Formula & Space group & Theory & Remark & Lowest optical-branch frequency at the BZ center (negative for an imaginary mode) [cm⁻¹] \\
\hline
SrCa$_{8}$Bi$_{6}$ & R$\bar{3}$, no. 148 & PET-OMAD-S (machine-learned potential) & - & 39.74 \\
Ca$_{3}$Ir$_{2}$Zn$_{3}$ & Cmcm, no. 63 & PBEsol & - & 32.10 \\
ordered PdGe$_{0.5}$Si$_{0.5}$ & P4mm, no. 99 & PBEsol & - & 111.1 \\
Ag$_{3}$AuS$_{2}$ & Ibam, no. 72 & PBEsol & doubtful: it relaxed to a cell whose proportions differ from the given one's by over 8% & 24.92 \\
Ta4Ru & I4/m & PBEsol & - & 130.8 \\
Nb$_{2}$GaN & P6$_{3}$/mmc, no. 194 & PET-OMAD-S (machine-learned potential) & - & 80.69 \\
Ti$_{2}$MnIn & P4/mmm, no. 123 & MACE-MPA-0 (machine-learned potential) & doubtful: it relaxed to a cell whose proportions differ from the given one's by over 8% & 73.56 \\
VGaO3 & Cmcm & MACE-MPA-0 (machine-learned potential) & not the ground state & 63.30 \\